Calculated properties

Task: estimate the r2SCAN + spin-orbit coupling result for beryllium selenide (BeSe) (No. 129).
Answer: valence-band split-off energy 0.43 eV, VB spin splitting 0.00 meV, linear spin-splitting coefficient for holes 0.00 eV Å, spin-splitting energy ΔE (CB) 0.00 meV and spin-splitting strength α in the conduction band 0.00 eV Å

Q: What does r2SCAN + spin-orbit coupling give for Zn₄TeSe₂S (No. 121)?
A: The valence-band split-off energy is 0.44 eV, the VB spin splitting is 0.00 meV, the linear spin-splitting coefficient for holes is 0.05 eV Å and the spin-splitting energy ΔE (CB) is 0.00 meV.

Task: estimate the r2SCAN + spin-orbit coupling result for zinc arsenide (Zn₃As₂) (No. 137).
Answer: valence-band split-off energy 0.26 eV, VB spin splitting 0.00 meV, linear spin-splitting coefficient for holes 0.00 eV Å, spin-splitting energy ΔE (CB) 0.00 meV and spin-splitting strength α in the conduction band 0.00 eV Å

Q: What does r2SCAN + spin-orbit coupling give for copper mercury aluminum selenide (CuHg₂AlSe₄) (No. 82)?
A: The valence-band split-off energy is 0.13 eV, the VB spin splitting is 0.00 meV, the linear spin-splitting coefficient for holes is 0.06 eV Å, the spin-splitting energy ΔE (CB) is 0.00 meV and the spin-splitting strength α in the conduction band is 0.06 eV Å.

Q: What does r2SCAN + spin-orbit coupling give for Cu4I2BrCl (I-42m)?
A: The valence-band split-off energy is 0.18 eV, the VB spin splitting is 0.00 meV, the linear spin-splitting coefficient for holes is 0.07 eV Å and the spin-splitting energy ΔE (CB) is 0.00 meV.

Q: What does r2SCAN + spin-orbit coupling give for Ag₂CdIBr₃ (No. 1)?
A: The valence-band split-off energy is 0.35 eV, the VB spin splitting is 16 meV, the linear spin-splitting coefficient for holes is 0.24 eV Å, the spin-splitting energy ΔE (CB) is 0.00 meV and the spin-splitting strength α in the conduction band is 0.13 eV Å.

Q: What does r2SCAN + spin-orbit coupling give for yttrium magnesium scandium sulfide (YMgScS₄) (No. 74)?
A: The valence-band split-off energy is 0.094 eV, the VB spin splitting is 0.00 meV, the linear spin-splitting coefficient for holes is 0.00 eV Å, the spin-splitting energy ΔE (CB) is 0.00 meV and the spin-splitting strength α in the conduction band is 0.00 eV Å.

Task: estimate the r2SCAN + spin-orbit coupling result for cubic antiperovskite Rb₃OBr.
Answer: valence-band split-off energy 0.003 eV, VB spin splitting 0.00 meV, linear spin-splitting coefficient for holes 0.00 eV Å, spin-splitting energy ΔE (CB) 0.00 meV and spin-splitting strength α in the conduction band 0.00 eV Å

Task: estimate the r2SCAN + spin-orbit coupling result for calcium osmium hydride (Ca₂OsH₆) (No. 225).
Answer: valence-band split-off energy 0.46 eV, VB spin splitting 0.00 meV, linear spin-splitting coefficient for holes 0.00 eV Å, spin-splitting energy ΔE (CB) 0.00 meV and spin-splitting strength α in the conduction band 0.00 eV Å

Task: estimate the r2SCAN + spin-orbit coupling result for wurtz-stannite AgCd₂GaSe₄.
Answer: valence-band split-off energy 0.26 eV, VB spin splitting 0.00 meV, linear spin-splitting coefficient for holes 0.18 eV Å, spin-splitting energy ΔE (CB) 0.00 meV and spin-splitting strength α in the conduction band 0.07 eV Å

Q: What does r2SCAN + spin-orbit coupling give for yttrium gold telluride (YAuTe₂) (No. 8)?
A: The valence-band split-off energy is 0.49 eV, the VB spin splitting is 47 meV, the linear spin-splitting coefficient for holes is 0.30 eV Å and the spin-splitting energy ΔE (CB) is 4 meV.

Task: estimate the r2SCAN + spin-orbit coupling result for sodium lithium magnesium selenide (NaLiMgSe₂) (No. 156).
Answer: valence-band split-off energy 0.32 eV, VB spin splitting 0.00 meV and spin-splitting energy ΔE (CB) 0.00 meV